r2SCAN+rVV10 run on monoclinic Al(NH3)2I3 (C2/m) finished: electron effective mass m* parallel to the reciprocal axis a* = 0.29 m_e, me* along b = 0.42 m_e, electron effective mass along [001] = 0.88 m_e
r2SCAN run on KAsH2 (Pmmn) finished: electron effective mass along [100] = 0.44 m_e, me* along b = 0.47 m_e, electron effective mass along [001] = 0.51 m_e
r2SCAN+rVV10 run on triclinic C9H16N2O3 (P-1) finished: effective electron mass at 16° to the c direction = 5.2 m_e, me* (22° from a*) = 13 m_e, me* (8° from [110]) = 15 m_e
r2SCAN+rVV10 run on orthorhombic Cs3NbSe4 (Pnma) finished: electron effective mass along [100] = 1.6 m_e, electron effective mass along [001] = 2.6 m_e, me* along b = 3.3 m_e
r2SCAN+rVV10 run on C12N2Br2F8 (P21/c) finished: me* (6° from [101]) = 4.7 m_e, me* along b = 26 m_e, me* (3° from [10−1]) = 32 m_e
r2SCAN+rVV10 run on monoclinic TiTeSe4 (P2/m) finished: me* along b = 0.41 m_e, effective electron mass at 3° to the c direction = 0.82 m_e, me* (3° from a*) = 13 m_e
r2SCAN run on monoclinic CaCuF5 (C2/c) finished: electron effective mass along [001] = 1.6 m_e
r2SCAN run on monoclinic Sc3MoN4 (P2/c) finished: electron mass 22° off the ab-plane normal = 0.34 m_e, me* along b = 0.52 m_e, effective mass of electrons at an angle of 22° to the crystallographic a axis = 2.4 m_e
r2SCAN+rVV10 run on trigonal Cs3AgHg2Cl8 (P-3m1) finished: in-plane electron effective mass m*ab = 0.39 m_e, electron effective mass along [001] = 0.69 m_e
r2SCAN+rVV10 run on Cs3CePu2Se6 (C2/m) finished: me* along b = 11 m_e, electron effective mass along [100] = 15 m_e
r2SCAN+rVV10 run on monoclinic CsAuSiS3 (C2/m) finished: me* along b = 0.23 m_e, electron effective mass along [001] = 0.58 m_e, electron effective mass m* parallel to the reciprocal axis a* = 3.4 m_e
r2SCAN run on triclinic AgGaGeS4 (P1) finished: effective mass of electrons at an angle of 5° to the crystallographic a axis = 0.36 m_e, effective mass of electrons (24° from the normal to the a–c plane) = 0.58 m_e, electron mass 11° off the ab-plane normal = 0.71 m_e
r2SCAN+U run on triclinic Ba4Co3NbO12 (P1) finished: me* (12° from a*) = 43 m_e
r2SCAN+rVV10 run on orthorhombic K2BeSiSe4 (Fddd) finished: electron effective mass along [100] = 0.63 m_e, electron effective mass along [001] = 1.9 m_e, me* along b = 2.1 m_e
r2SCAN run on triclinic Sc4Ti3O12 (P1) finished: effective electron mass at 19° to the c direction = 2.6 m_e, effective mass of electrons at an angle of 13° to the crystallographic a axis = 5.0 m_e, effective mass of electrons (12° from the normal to the a–c plane) = 12 m_e
r2SCAN run on orthorhombic MgHgSnS4 (Imma) finished: electron effective mass along [100] = 0.13 m_e, electron effective mass along [001] = 0.13 m_e, me* along b = 0.17 m_e